Simulation summary

Within r2SCAN meta-GGA, a Si dangling bond (back-bonded to two Ge and one O) near the HfO2/SiO2/Si0.75Ge0.25(001) interface with Si0.75Ge0.25 strained to Si (0.4 Å into the Si0.75Ge0.25 from interface 4, the lower (001) face of Si0.75Ge0.25 against SiO2, total charge 0, reaction: among the atoms of Si-Cl + H2O, a step that breaks Si-Cl and forms Si-O, Hf-Cl and Cl-H) (remark: one path at one site in one model; a more direct path may be much lower; not checked against measurements) is found to have a reverse barrier of 1.40 eV.

an O vacancy adjacent to the Si(001)/SiO2 interface in model 2 (1.4 Å into the Si from interface 1, total charge 0, reaction: Si-Si + H2 → Si-H + H-Si) was studied in r2SCAN meta-GGA (remark: one path at one site in one model; may include a change elsewhere in the stack; not checked against measurements), where its reverse barrier equals 1.79 eV.